Simulation summary

Task: estimate the r2SCAN+rVV10 result for the reaction [C6H6N]* + Mo(NtBu)2(NMe2)2 → NMe2* + [C6H6N]Mo(NtBu)2(NMe2) (Mo(NtBu)2(NMe2)2 = bis(tert-butylimido)bis(dimethylamido)molybdenum) at a full inhibitor layer of aniline (bound by aniline → C6H6N* + ½ H2; 4.5 per nm²) on TiN(100) (clean surface) (surface cell area 1.78 nm²) (remark: not checked against measurements; from a constrained structure, not a true saddle).
Answer: energy of the transition state with respect to the separated reactants 5.09 eV

Task: estimate the r2SCAN+rVV10 result for the reaction Si-C + H2S → Si-SH + H-C of one molecule with one Si-C bond in a-SiCN:H with 39 at.% H (modeled as Si36N22C28H54) (for one representative 1.9 Å Si–C bond, attacked Si coordinated by 1 N and 3 C, leaving C by 1 H and 3 Si, at 104°, 110° and 121° to the breaking bond) (remark: barely checked against measurements; the glass is a bond-switching model; probably about 0.2 eV too low, to judge by coupled cluster on molecules).
Answer: transition-state energy relative to the gas-phase molecule and pristine glass 2.88 eV and E_act with respect to the molecule's most favorable state next to the bond 1.97 eV